DFT results

* Zn7MgSe8 in F-43m, Y_Mg center, chemically ordered alloy: HSE06 shortest Y–Se bond length, q = +1 2.67 Å, yttrium displacement from the lattice site in the +1 charge state 0.04 Å